Computed values

At the a dielectric-dependent hybrid + spin-orbit coupling level, YGa0.75Sc0.25O3/LaAl0.75Ga0.25O3 on YGa0.75Sc0.25O3(001) (remark: this method failed a lab check: barrier for electrons) shows a conduction-band offset (LaAl₀.₇₅Ga₀.₂₅O₃ minus YGa₀.₇₅Sc₀.₂₅O₃) of -0.656 eV.

At the r²SCAN+rVV10 level, Ga(010)/1L GeS (remark: the sheet didn't stay whole) shows an ideal work of separation (unrelaxed) of 1.017 J/m^2, a vertical separation dz at the interface of 2.418 Å, a work function Φ of the contact of 4.836 eV and a vacuum level with the sheet relative to that without it of -0.530 eV.

At the r²SCAN+rVV10 level, P63/mmc Nb2GaC(0001) on Pm-3m BaNbO3(100) shows a work of separation of 2.63 J/m^2, a shortest interfacial contact distance of 2.13 Å and a contact potential difference Φ(Nb₂GaC) − Φ(BaNbO₃) of 2.38 eV.

At the r²SCAN+rVV10 with HSE06 band edges level, the CaCl₂(100) (Pnnm)/CuAlO₂(011̄2) (R3̄m) interface shows a valence-band offset (CaCl₂ minus CuAlO₂) of -2.21 eV and a conduction-band offset (CaCl₂ minus CuAlO₂) of 1.34 eV.

According to r²SCAN+rVV10, P6/mmm La10Si8O3(10-10) on I-42d SiO2(100) has a shortest interfacial contact distance of 1.77 Å.

At the r²SCAN+rVV10 level, the interface between CoAl(110) and Al₂SiO₅(101) (remark: this method failed its lab check) shows a work of separation of 0.97 J/m^2, a work of adhesion (limited to the metal's work of cohesion) of 0.97 J/m^2 and a contact angle of 130 deg.

According to r²SCAN+rVV10, RhSi(100) (P2₁3)/AgScO₂(011̄2) (R3̄m) (remark: this method failed a lab check: work of separation) has a work of separation of 1.61 J/m^2.

At the r²SCAN+rVV10 level, Pm-3n W(100) on P21 HfZrO4(001) [ferroelectric hafnia (100)] shows a shortest interfacial contact distance of 1.99 Å and a potential step due to the interface dipole of 0.94 eV.

According to r²SCAN+rVV10, R-3m RbLuO2(0001) on P-3m1 BaMg2As2(0001) has a work of separation of 0.18 J/m^2, a shortest interfacial contact distance of 3.47 Å and a potential step due to the interface dipole of -1.24 eV.

According to r²SCAN, the interface between Hf₃Ba and a-Al₂O₃ (remark: a learned potential made the glass; this method failed a lab check: effective work function on HfO₂) has an effective work function of 3.325 eV.

At the HSE06 level, the BeTe(110) (F4̄3m)/AlInP₂(112) (P4̄m2) [zincblende (110)] interface, coincidence cell 4 (remark: this method missed its lab check) shows a valence-band offset (BeTe minus AlInP₂) of 0.34 eV and a conduction-band offset (BeTe minus AlInP₂) of 0.54 eV.

At the r²SCAN+rVV10 level, ZrO₂(100) (Pca2₁)/GeS(001) (Pnma) shows a work of separation of 0.43 J/m^2, a shortest interfacial contact distance of 2.01 Å and a potential step due to the interface dipole of 0.04 eV.